With harmonic transition-state theory on RPBE//rev-vdW-DF2, we obtain for the reaction Al(C2H5)(acac)* → Al(C2H5)* + acac* on Al-terminated θ-CuAl2(001) (acac: acetylacetonate) (remark: DFT didn't follow the whole path) a log₁₀ of the forward rate constant k_f (s⁻¹) at 200 °C of 3.0, a log₁₀ of the forward rate constant k_f (s⁻¹) at 300 °C of 4.7 and a log₁₀ of the forward rate constant k_f (s⁻¹) at 400 °C of 5.8.